Computed values

Formula; Symmetry; Case; Method; Remark; Result
a Ge vacancy near the interface of SiO2 on Si0.75Ge0.25(001) strained to Si; -; 2.1 Å into the Si0.75Ge0.25 from interface 1, at a site bonded to 1 Ge + 3 Si; TASK; "one site in one model; shallow levels aren't counted; the defect moves or rebonds away from this site; includes a wider rearrangement of the stack; a lower state of another sort isn't counted"; "stable charge with the Fermi level at the VBM of Si0.75Ge0.25 0.00 e; stable charge with the Fermi level at the CBM of Si0.75Ge0.25 -2 e"
Si2H6 adsorbate on TaSi2(10-12), Si-terminated; -; -; r²SCAN+rVV10//rev-vdW-DF2; "the same calculation in rev-vdW-DF2 missed its lab check; an adsorbate has partly split"; "adsorption energy (negative if bound) -1.59 eV; formation energy (against SiH4(g) and H2(g)) -1.47 eV"
a-InGaZnO (In:Ga:Zn = 2:1:1); -; "O atom (bonded to 2 In and 1 Zn; 3.82 Å from the defect) at an O vacancy holding one H (charge +1; as H on metal; the missing O was bonded to 2 In, 1 Ga and 1 Zn; nearest metals In at 2.1 Å, Zn at 2.2 Å, In at 2.2 Å, Ga at 2.5 Å and Zn at 3.0 Å)"; r2SCAN; "such values missed their lab check; a learned potential made the glass"; "quadrupole coupling C_Q of ¹⁷O 5.03 MHz; field-gradient asymmetry η 0.55"
amorphous ternary oxide containing indium and zinc in a mole ratio of 1 to 3; -; "O atom (of a hydroxyl; neighbours Zn at 2.02 Å (which has 4 O), In at 2.23 Å (6 O), In at 2.50 Å (6 O); H at 0.993 Å; 0.99 Å from the defect) at interstitial H (charge +1; as a hydroxyl; nearest metals Zn at 2.1 Å, Zn at 2.4 Å, In at 2.6 Å, In at 2.7 Å and Zn at 2.7 Å)"; HSE06 ΔSCF on r²SCAN geometries; "a learned potential made the glass; includes a lasting rearrangement of the glass; without the cell's charged background, about 0.2 eV higher per unit of positive charge"; core-level O 1s binding-energy shift (relative to its element's mean in the defect-free film) 1.02 eV
perovskite SrTiO3 with 2 Hf for Ti in 8 formula units; -; one quasi-random cell, stress-free, space group Cc, pseudocubic axes a ≤ b ≤ c; PBEsol on r²SCAN+rVV10 geometries; "not checked against measurements; functionals give different space groups"; "mean Born effective charge of Sr along a 2.55 e; mean Born effective charge of Sr along b 2.55 e; mean Born effective charge of Sr along c 2.52 e; mean Born effective charge of Hf along a 6.53 e; mean Born effective charge of Hf along b 6.53 e; mean Born effective charge of Hf along c 5.80 e"
bare Ru(0001); -; full inhibitor layer of butanethiol (bound by BuSH → C4H9S* + ½ H2), 1.57 nm² cell, 5.7 molecules per nm²; rev-vdW-DF2//r²SCAN+rVV10; r2SCAN+rVV10 missed its lab check on layers' densities and losses; "mean reaction energy per molecule -2.21 eV; reaction energy of putting back the most weakly held molecule -1.92 eV"
a single Ru adatom on Ag(111); -; -; PBEsol; the same calculation in r2SCAN+rVV10 missed its lab check on barriers; hopping diffusion barrier in the easiest direction 0.034 eV
cubic BAs; F-43m; S on As's site, charge +1; r2SCAN; -; on-site force constant of S (in any direction) 14.8 eV/Å²
HBr adsorbed on Si-terminated NbSi2(10-12); -; -; optB88-vdW//rev-vdW-DF2; the same calculation in rev-vdW-DF2 missed its lab check; adsorption energy (negative if bound) -0.30 eV
a-InGaZnO (In:Ga:Zn = 1:1:2); -; "Zn atom (bonded to 4 O; 3.56 Å from the defect) at an O vacancy (charge +2; the missing O was bonded to 1 In, 1 Ga and 2 Zn; nearest metals Zn at 1.7 Å, In at 2.3 Å, Ga at 2.5 Å, Zn at 3.1 Å and Zn at 3.3 Å)"; LAK on r²SCAN geometries; "such values missed their lab check; a learned potential made the glass; includes a lasting rearrangement of the glass"; quadrupole coupling C_Q of ⁶⁷Zn 18.4 MHz
In; I4/mmm; cleavage on the (100) plane, body-centred tetragonal structure; r2SCAN; "this method missed its lab check; in r2SCAN the structure is unstable, or nearly so, even before it's strained; leaves out plastic flow and lattice trapping"; "Griffith mode-I fracture toughness (lowest over the crack front's directions) 0.118 MPa m^0.5; Griffith mode-I fracture toughness (highest over the crack front's directions) 0.164 MPa m^0.5"
amorphous ternary oxide containing indium and zinc in a mole ratio of 1 to 1; -; "In atom (bonded to 5 O and 1 H; to 6 O without the defect; 2.44 Å from the defect) at an O vacancy holding one H (charge +1; as H on metal; the missing O was bonded to 3 In and 1 Zn; nearest metals In at 2.0 Å, In at 2.3 Å, In at 2.5 Å, Zn at 2.6 Å and Zn at 2.6 Å)"; LAK on r²SCAN geometries; "such values missed their lab check, which had only other elements; a learned potential made the glass"; quadrupole coupling C_Q of ¹¹⁵In -354 MHz
Cu; Fm-3m, no. 225; Cl_i center, preferred site, Cl with 6 Cu nearest neighbors, HCl as Cl source and H2 as by-product; r2SCAN; "not checked against measurements; the small cell strains the interstitial, raising its energy"; "solution energy (without zero-point energy) 5.03 eV; solution energy (with zero-point energy) 5.04 eV"
Al; Fm-3m; cleavage through a sheet of Cu on Al sites in the (111) plane, 3.63 Cu per nm² or 1 per 4 primitive cells of the plane, neutral cell, cut between atomic planes 2.30 Å apart; RPBE on rescaled r²SCAN geometries; not checked against measurements; relaxed work of separation (both faces together) 1.528 J/m²
dissociation of adsorbed CH2CCH2 into adsorbed CH2CCH and an adsorbed H atom on Si-terminated MnP-type RhSi(011) (axes b < a < c); -; -; rev-vdW-DF2; not checked against measurements; reaction energy (each species adsorbed separately) 0.39 eV
TiN(111)/orthorhombic Hf0.5Zr0.5O2/TiN(111) stack; -; "Ti atom (bonded to 3 N at 2.05 to 2.14 Å, 1 O at 2.19 Å and 1 Hf at 3.46 Å; in the electrode's outer plane that the polarization points away from) in a stack"; r2SCAN; "one small model of the interface; the stack's own moments are left out"; Bader charge of Ti (ground state) 1.28 e
clean (111) surface of germanium in its 2×2 adatom reconstruction; -; "reaction SiHCl3(g) → SiHCl2* + Cl* (dissociative adsorption; SiHCl2 goes to the Ge adatom and Cl to the Ge rest atom) at an adatom and the nearest rest atom (bare Ge and bare Ge), cell cross-section 1.66 nm² parallel to the surface"; rev-vdW-DF2//r²SCAN+rVV10; r2SCAN+rVV10 missed its lab check on barriers; "activation barrier (from the adsorbed state) 1.19 eV; transition-state energy (relative to the separated reactants) 0.77 eV; reverse barrier 1.35 eV; overall barrier (largest rise from any state to a later one) 1.19 eV"
amorphous HfSiO4; -; reaction Hf-O + HCl → Hf-Cl + H-O of one molecule with one Hf-O bond, at one 2 Å bond picked for a low transition state, with the attacked Hf bonded to 6 O, and the leaving O to 1 Si and 1 Hf at an angle of 164° to the bond, in the product; r²SCAN+rVV10; "a learned potential made the glass; other bonds change too; the molecule falls apart with no barrier; the attacked bond doesn't fully break"; "Bader charge of the attacked Hf 2.64 e; Bader charge of the leaving O -1.45 e; Bader charge of the molecule's Cl -0.70 e; Bader charge of the transferred H 0.64 e"
underdense amorphous InGaZnO4 of density 4.75 g/cm³; -; "Ga atom (with a share of the trapped electrons; neighbours O at 1.88, 1.89 and 2.04 Å; nearest metal Zn at 2.87 Å; 1.6 Å from the defect) at an O vacancy (charge 0; the missing O was bonded to 1 In, 2 Ga and 1 Zn; nearest metals Ga at 1.6 Å, In at 2.1 Å, Ga at 2.2 Å, Zn at 2.5 Å and Ga at 2.9 Å)"; HSE06 ΔSCF on r²SCAN geometries; "not checked against measurements; a learned potential made the glass"; core-level Ga 2p binding-energy shift (relative to its element's mean in the defect-free film) -0.95 eV
CNH adsorbate on Mo3Si(110), Si-terminated; -; -; r²SCAN+rVV10//rev-vdW-DF2; the same calculation in rev-vdW-DF2 missed its lab check; formation energy (against CH4(g), NH3(g) and H2(g)) 2.41 eV
alpha-quartz SiO2; P3221, no. 154; O_i center, charge state 0; r2SCAN; such values missed their lab check; "initial-state O 1s binding-energy shift from the perfect crystal (one atom 0.0 Å from the defect's centre) 1.37 eV; initial-state O 1s binding-energy shift from the perfect crystal (one atom 1.5 Å from the defect's centre) 1.42 eV; initial-state O 1s binding-energy shift from the perfect crystal (one atom 2.5 Å from the defect's centre) 0.01 eV; initial-state O 1s binding-energy shift from the perfect crystal (mean over 2 atoms 2.7 Å from the defect's centre) 0.09 eV; initial-state O 1s binding-energy shift from the perfect crystal (one atom 3.0 Å from the defect's centre, the 3rd highest in value of 3 sorts there) -0.09 eV; initial-state O 1s binding-energy shift from the perfect crystal (one atom 3.0 Å from the defect's centre, the 2nd highest in value of 3 sorts there) 0.10 eV"
zircon (ZrSiO4); -; N_O center, charge 0, spin 1/2, about Cs symmetry, nucleus: O with 1 Si at 1.63 Å and 2 Zr at 2.13 to 2.29 Å, 2.83 Å from the atom with the most spin, mean of 2 alike; DD-PBE0 on HSE06 geometries; the sign means little, as η is near 1; quadrupole coupling eQVzz/h of ¹⁷O -2.67 MHz
CoSi2; Fm-3m, no. 225; Pt_i center; r2SCAN; -; "relaxation volume (192-site supercell) 12.1 Å³; distance from the defect atom to the nearest Si atom 2.50 Å; Bader charge of the Pt defect atom -1.20 e"
one Ga atom on free-standing pristine monolayer 1H-WSe2; -; where it lands; r²SCAN+rVV10; this method missed its lab check; distance from the sheet's mid-plane 3.56 Å